Simulation summary

compound; space group; case; expt.; theory; remark; result
Al2Ge2O5; P-3m1, #164; -; -; r²SCAN+rVV10; -; ΔEf -1.9 eV/atom
β-MgCl2; P-3m1; +1.5% biaxial strain in the (0001) plane; -; PET-OMat-S+D3(BJ) (machine-learned potential); without LO-TO splitting; top zone-centre optical mode 334 cm⁻¹
Mg3ZnCd2S3Se3; Cm, #8; uniaxial strain ε = +3% along [010]; -; DFT (PBE); -; average volume per atom 25 Å³/atom
ScInNb2S4Se4; -; 2D sheet; -; r2SCAN meta-GGA; doubtful; IP 5.7 eV
Au2WS4; P-42m; -3% uniaxial strain along [110]; -; PBE+D3(BJ); -; lowest q = 0 optical phonon frequency ν_opt (minus sign if imaginary) 34.68 cm⁻¹
WSnS4; P-6m2; -; -; DFT-LDA; -; average volume per atom 19 Å³/atom
WSTe; P3m1, #156; -; -; rVV10; -; average volume per atom 22 Å³/atom
bcc Fe; Im-3m; -; saturation moment per atom 2.2 μB (bcc, 0 K); DFT-LDA; -; net spin moment 2.0 μ_B/atom